RPBE//r2SCAN+rVV10 gives the etch step PF3(g) → F (on 1 Sn) + PF2 (on 1 O and 1 Sn) (PF3 breaking its P-F bond) on clean rutile-type SnO2(110) (in-plane cell area of 1.29 nm²) (remark: not checked against measurements; sensitive to the slab's thickness) an adsorption energy before reaction (negative if bound) of 0.04 eV and a reaction energy (from the separated reactants to the product) of -0.78 eV.
HSE06 predicts that oxygen interstitial close to the amorphous HfO2/amorphous InGa3Zn2O8 interface (within amorphous HfO2, 0.7 Å off interface 1, attached to 1 O in charge state q = +2, to 2 Hf and 2 Zn in charge state q = -2) (remark: one site in one model; includes a wider rearrangement of the stack; not converged with the cell's size; its depth differs with its charge; this method missed its lab check) has an effective correlation energy U (charge +1) of 0.05 eV and an effective correlation energy U (charge 0) of 0.96 eV.
ωB97X-D3(BJ) predicts that the reactant complex of the gas-phase ligand exchange Mo(CH3)3Cl2 + Al(CH3)3 → Mo(CH3)4Cl + Al(CH3)2Cl (doublet) has a Mo-Cl distance (bond that the reaction breaks) of 2.36 Å, a Mo-Cl Mayer bond order (bond that the reaction breaks) of 0.90, a Al-C distance (bond that the reaction breaks) of 1.97 Å, a Al-C Mayer bond order (bond that the reaction breaks) of 1.03, a Mo-C distance (bond that the reaction forms) of 3.83 Å and a Mo-C Mayer bond order (bond that the reaction forms) of 0.00.
RPBE//rev-vdW-DF2 predicts that the reaction Rh(EtCp)(cod)* + O* → Rh(EtCp)* + cyclo[CH(O)CH2CH2CHCHCH2CH2CH]* on Rh(211) (cod: 1,5-cyclooctadiene) (remark: this method puts whole depositions too far uphill; an adsorbate's ring lies on the surface, and has nearly left its metal) has a reaction energy (each species adsorbed separately) of -1.32 eV.
transition-state theory on HSE06-D3(BJ)//r2SCAN+rVV10 with a ωB97M-V cluster correction predicts that the etch step (*Si)3Si(CH3) + HF(g) → (*Si)2SiF(CH3) + *SiH (HF breaking the Si-Si back bond) on Si(111):H (1 H per top Si) (in-plane cell area of 1.15 nm²) (remark: r2SCAN+rVV10 missed its lab check on barriers; a lower path may exist) has a log10 of the rate of crossing the barrier in s⁻¹ (from the gas at 1 Torr, per free site, 25 °C) of -30.6, a log10 of the rate of crossing the barrier in s⁻¹ (from the gas at 1 Torr, per free site, 250 °C) of -16.2, a log10 of the rate of crossing the barrier in s⁻¹ (from the gas at 1 Torr, per free site, 600 °C) of -8.4 and a log10 of the rate constant of crossing the barrier in s⁻¹ (from the adsorbed state, 25 °C) of -23.9.
rev-vdW-DF2//r2SCAN+rVV10 gives the reaction NH2* + HCOOH → O2CH* + NH3 (surface group's replacement) on GaN(10-10), with one NH2 on each top Ga and one H on each top N (0.99 nm² cell) (remark: not checked against measurements; a barrierless path may exist; a higher saddle may lie on the way; the saddle covers only a later part of the step) an activation barrier (from the start of the path) of 0.91 eV and a transition-state energy (relative to the separated reactants) of -0.32 eV.
r2SCAN on HSE06 geometries gives a nitrogen substitutional on oxygen paired with a silicon substitutional on aluminum in corundum (Al2O3) (charge +1, spin 1/2, about C1 symmetry, nucleus: Si with 5 O at 1.77 to 1.91 Å and 1 N at 1.80 Å, part of the defect, 1.8 Å from the atom with the most spin) (remark: the isotropic part lacks core polarization) an isotropic ²⁹Si hyperfine coupling a of 34.9 MHz and an axial ²⁹Si hyperfine coupling b (A∥ = a + 2b) of -0.15 MHz.
r2SCAN+rVV10 predicts that the reaction O-TiCl3* + H2O → O-TiCl2(OH)* + HCl (co-reactant's ligand exchange; following O-H* + TiCl4 → O-TiCl3* + HCl; the grafted Ti is bonded to one O and one OH of the surface) on HfO2 (amorphous, OH coverage 6.7 nm⁻²) (simulation cell of area 1.19 nm²) (remark: one patch of a glass that a learned potential made) has a change in the cell's outward dipole (after the step, with any gaseous product gone, from the surface before the step) of 0.10 e Å.
harmonic transition-state theory on rev-vdW-DF2 predicts that Co(CH2CHCH2)(CO)3* dissociation to Co(CH2CHCH)(CO)3* and H* on the Co/Si-terminated CoSi(100) surface at a preadsorbed N(CH3)2 coverage of 2.6 nm⁻² (A = 1.56 nm²) (remark: this method missed its lab check on clean surfaces' barriers; an adsorbed state may be short-lived; may be too fast, as any rise to the separated fragments isn't counted) has a log10 of the forward rate constant in s⁻¹ (200 °C) of 11.0, a log10 of the forward rate constant in s⁻¹ (300 °C) of 11.4 and a log10 of the forward rate constant in s⁻¹ (400 °C) of 11.7.
r2SCAN+rVV10 predicts that a single Co atom adsorbed on a pseudomorphic Zn bilayer on Cu(111) (remark: the added element's arrangement is assumed) has a distance to the nearest Zn atom (at its lowest site) of 2.22 Å, a height above the clean surface's outermost atom (at its lowest site) of 1.46 Å, a Bader charge (at its lowest site) of 0.12 e and a magnitude of its Hirshfeld spin moment (at its lowest site) of 1.97 μB.
DD-PBE0 on HSE06 geometries gives an iridium substitutional on aluminum in wurtzite AlN (charge 0, spin 1, about C3v symmetry, nucleus: Ir with 4 N at 2.06 to 2.07 Å, part of the defect and with the most spin) a net spin on the atom (in its Voronoi cell) of 1.224 electrons.
harmonic transition-state theory on r2SCAN+rVV10//rev-vdW-DF2 predicts that SiI3CH3* dissociating to CH3* + SiI3* on Si/Ti-terminated C54 TiSi2(131) in the a < b < c axis convention (remark: the same calculation in rev-vdW-DF2 missed its lab check on barriers; it probably has a faster way to split; only an estimate, as no saddle converged) has a log10 of the backward rate constant in s⁻¹ (300 °C, per site at unit coverages) of 6.2 and a log10 of the reaction probability per collision from the gas (300 °C) of 0.0.
r2SCAN+rVV10//rev-vdW-DF2 predicts that the reaction IrO(cod)* → IrO* + cod* on Ir(100) (cod: 1,5-cyclooctadiene) (remark: this method puts whole depositions too far uphill) has a reaction energy (each species adsorbed separately) of -0.86 eV.
r2SCAN with half a core hole predicts that an O atom (neighbours In at 2.11 Å (which has 5 O), In at 2.18 Å (5 O), In at 2.19 Å (5 O), In at 2.25 Å (6 O)) in amorphous In-Ga-Zn oxide (In:Ga:Zn = 10:1:1) (defect-free, quenched sample 7, 1 eV broadening, energy scale calibrated to ZnO's measured peak) (remark: not checked against measurements; a learned potential made the glass) has a peak cross-section of the O K-edge absorption (1st of 2 peaks) of 0.93 Mb and a peak cross-section of the O K-edge absorption (2nd of 2 peaks) of 1.00 Mb.
HSE06 gives a tungsten substitutional on indium paired with an indium-site vacancy in cubic In2O3 (charge +1, spin 1/2, on the In site with 6 O at a mean 2.18 Å and the In site with 6 O at a mean 2.19 Å, about C1 symmetry, nucleus: O with 4 In at 2.16 to 2.22 Å, 2.66 Å from the atom with the most spin) (remark: this charge is never the stable one; the sign means little, as η is near 1) a quadrupole coupling eQVzz/h of ¹⁷O of -1.39 MHz and a field-gradient asymmetry η of 0.92.
LC-ωPBE-D3(BJ)/SMD//B3LYP-D4 predicts that the reaction of HF with SiF3(SbH2) in water to give SiF4 and SbH3 (pure water as a continuum only, non-dissociated solutes at 1 mol/L) (remark: checked against only a few measurements; the continuum hydrates HF too weakly) has a Gibbs energy of reaction at 25 °C of -86.8 kJ/mol.